DFT results

- MnPd₇ in Fm3̄m, No. 225: r²SCAN+rVV10 atomic volume 15 A^3/atom